Computed values

formula, space group, system, functional, remark, result
GeN2OSi, "Cm, monoclinic", -2.25% biaxial strain parallel to (100), PET-MAD-S 1.6 (machine-learned potential), -, strain energy per atom 12.75 meV/atom; avg. in-plane stress (+ = tension) -7.195 GPa
8H-CSi, -, -1% biaxial strain parallel to (0001), MEAM (force field), -, strain energy per atom 3.557 meV/atom; avg. in-plane stress (+ = tension) -5.552 GPa
GeSb2STe3, -, "sheet, -0.8% uniaxial strain along a shortest lattice vector", DFT-PBEsol, -, strain energy per atom 0.493 meV/atom; uniaxial stress (tension positive) -0.776 N/m
Fe3Mn2Ni5, "P2/m, monoclinic", "(001) plane strained biaxially by +3%, remaining dimensions unchanged", MEAM (force field), doubtful: it relaxed to a cell whose proportions differ from the given one's by over 8%, strain energy per atom 22.73 meV/atom; avg. in-plane stress (+ = tension) 9.693 GPa
Si4TiV, "F222, orthorhombic", +2% biaxial strain parallel to (100), PET-OMAD-S (machine-learned potential), -, strain energy per atom 11.36 meV/atom; avg. in-plane stress (+ = tension) 6.734 GPa
AsNaZn, "P4/nmm, tetragonal", +2.25% biaxial strain parallel to (001), DFT-PBEsol, -, strain energy per atom 5.415 meV/atom; avg. in-plane stress (+ = tension) 2.008 GPa
MoNbS4, -, "nanosheet, -0.75% in-plane uniaxial strain perpendicular to the shortest lattice vector", PET-MAD-S 1.6 (machine-learned potential), -, strain energy per atom 0.481 meV/atom; uniaxial stress (tension positive) -0.663 N/m
NiSe, -, "nanosheet, +4% in-plane biaxial strain", SevenNet-0 (machine-learned potential), -, strain energy per atom 5.723 meV/atom; mean in-plane stress (σ_xx + σ_yy)/2 (negative in compression) 0.639 N/m
GeMo2Si3Ti2, "Pm, monoclinic", -1% biaxial strain parallel to (001), PET-OMAD-S (machine-learned potential), -, strain energy per atom 0.890 meV/atom; avg. in-plane stress (+ = tension) -0.988 GPa
AlNbO4, "Imm2, orthorhombic", "(001) plane strained biaxially by +3%, remaining dimensions unchanged", PET-MAD-S 1.6 (machine-learned potential), -, strain energy per atom 26.29 meV/atom; avg. in-plane stress (+ = tension) 7.860 GPa
BiNbS2Se2, -, "nanosheet, +3% in-plane biaxial strain", revPBE, -, strain energy per atom 12.74 meV/atom; mean in-plane stress (σ_xx + σ_yy)/2 (negative in compression) 1.502 N/m
Cd4SeTe5Zn2, "Pmm2, orthorhombic", +2.4% biaxial strain parallel to (010), Stillinger-Weber (force field), -, strain energy per atom 9.400 meV/atom; avg. in-plane stress (+ = tension) 1.983 GPa
BaCaO6Ti2, "P4/mmm, tetragonal", +0.5% [110] uniaxial strain, rigid-ion Morse (force field), -, strain energy per atom 0.241 meV/atom; uniaxial normal stress (compression negative) 1.266 GPa
AlN4Sc3, "P21/m, monoclinic", -1.2% biaxial strain parallel to (001), DFT-r2SCAN, -, strain energy per atom 5.533 meV/atom; avg. in-plane stress (+ = tension) -6.684 GPa
TiMoS2Se2, P3m1, +3% biaxial strain in the (0001) plane, rVV10, -, strain energy per atom 21.19 meV/atom; avg. in-plane stress (+ = tension) 5.218 GPa
C3GePb3Sn, "Pmm2, orthorhombic", "uniaxially strained by -2.25% along [100], zero transverse strain", DFT-r2SCAN, doubtful, strain energy per atom 5.101 meV/atom